We ran r2SCAN+U on 1T-vanadium(II) bromide and found that its current spin polarization along the optimal direction is 0.0 %, its maximum altermagnetic splitting ΔE_max is 0.00 eV and its mean altermagnetic band splitting is 0.000 eV.
When IrOF2 in C2/c is calculated with r2SCAN, the current spin polarization along the optimal direction is 0.0 %, the maximum altermagnetic splitting ΔE_max is 0.00 eV and the mean altermagnetic band splitting is 0.000 eV.
When LiY5Mo2O12 in Cm is calculated with r2SCAN+U, the current spin polarization along the optimal direction is 0.0 %, the maximum altermagnetic splitting ΔE_max is 0.00 eV and the mean altermagnetic band splitting is 0.000 eV.
When calcium vanadium oxide (Ca2V3O5) in No. 84 is calculated with r2SCAN, the current spin polarization along the optimal direction is 0.0 %, the maximum altermagnetic splitting ΔE_max is 0.00 eV, the mean altermagnetic band splitting is 0.000 eV and the stabilization energy of the best altermagnetic state over the best non-altermagnetic state is -0.5 meV per magnetic atom.
We ran r2SCAN+U on lithium manganese fluoride (Li2MnF5) in No. 15 and found that its current spin polarization along the optimal direction is 0.0 %, its maximum altermagnetic splitting ΔE_max is 0.00 eV, its mean altermagnetic band splitting is 0.000 eV and its stabilization energy of the best altermagnetic state over the best non-altermagnetic state is -0.4 meV per magnetic atom.
When manganese(III) oxide in No. 15 is calculated with r2SCAN+U, the current spin polarization along the optimal direction is 0.0 %, the maximum altermagnetic splitting ΔE_max is 0.00 eV, the mean altermagnetic band splitting is 0.000 eV and the stabilization energy of the best altermagnetic state over the best non-altermagnetic state is -302.7 meV per magnetic atom.
We ran r2SCAN+U on Mn3O5(OH) in No. 31 and found that its current spin polarization along the optimal direction is 0.0 %, its maximum altermagnetic splitting ΔE_max is 0.00 eV, its mean altermagnetic band splitting is 0.000 eV and its stabilization energy of the best altermagnetic state over the best non-altermagnetic state is -83.5 meV per magnetic atom.
When tavorite-type basic ferric sulfate in No. 15 is calculated with r2SCAN+rVV10, the current spin polarization along the optimal direction is 0.0 %, the maximum altermagnetic splitting ΔE_max is 0.00 eV, the mean altermagnetic band splitting is 0.000 eV and the stabilization energy of the best altermagnetic state over the best non-altermagnetic state is -7.9 meV per magnetic atom.
When sodium silver iron chloride (Na2AgFeCl6) in No. 14 is calculated with r2SCAN+U+rVV10, the current spin polarization along the optimal direction is 0.0 %, the maximum altermagnetic splitting ΔE_max is 0.00 eV, the mean altermagnetic band splitting is 0.000 eV and the stabilization energy of the best altermagnetic state over the best non-altermagnetic state is -1.7 meV per magnetic atom.
We ran r2SCAN+U on FeO in C2/c and found that its current spin polarization along the optimal direction is 0.0 %, its maximum altermagnetic splitting ΔE_max is 0.00 eV, its mean altermagnetic band splitting is 0.000 eV and its stabilization energy of the best altermagnetic state over the best non-altermagnetic state is -2.0 meV per magnetic atom.
When monoclinic rhenium dioxide in No. 14 is calculated with r2SCAN, the current spin polarization along the optimal direction is 0.0 %, the maximum altermagnetic splitting ΔE_max is 0.00 eV, the mean altermagnetic band splitting is 0.000 eV and the stabilization energy of the best altermagnetic state over the best non-altermagnetic state is -18.3 meV per magnetic atom.
When RbCr2PS in No. 107 is calculated with r2SCAN, the current spin polarization along the optimal direction is 0.0 %, the maximum altermagnetic splitting ΔE_max is 0.00 eV, the mean altermagnetic band splitting is 0.000 eV and the stabilization energy of the best altermagnetic state over the best non-altermagnetic state is -3.3 meV per magnetic atom.
We ran r2SCAN+U on Sr2CoWO6 in P21/c and found that its current spin polarization along the optimal direction is 0.0 %, its maximum altermagnetic splitting ΔE_max is 0.00 eV, its mean altermagnetic band splitting is 0.000 eV and its stabilization energy of the best altermagnetic state over the best non-altermagnetic state is -8.3 meV per magnetic atom.
We ran r2SCAN+rVV10 on RbScVF6 in Imma and found that its current spin polarization along the optimal direction is 0.0 %, its maximum altermagnetic splitting ΔE_max is 0.00 eV, its mean altermagnetic band splitting is 0.000 eV and its stabilization energy of the best altermagnetic state over the best non-altermagnetic state is -0.3 meV per magnetic atom.
When silver bismuth fluoride (AgBi2F12) in No. 2 is calculated with r2SCAN+rVV10, the current spin polarization along the optimal direction is 0.0 %, the maximum altermagnetic splitting ΔE_max is 0.00 eV and the mean altermagnetic band splitting is 0.000 eV.
When CuMg3O4 in C2/m is calculated with r2SCAN, the current spin polarization along the optimal direction is 0.0 %, the maximum altermagnetic splitting ΔE_max is 0.00 eV and the mean altermagnetic band splitting is 0.000 eV.